Calculated properties

* Hf2ZrSSe5 [P3m1, trigonal], (0001) plane strained biaxially by -1.6%: LDA energy relative to the unstrained cell 4.939 meV/atom, mean in-plane stress, positive in tension -2.200 GPa
* Ca4Mg7Zn [Amm2], -1% biaxial strain in the (001) plane: PBEsol (remark: doubtful) energy relative to the unstrained cell 1.251 meV/atom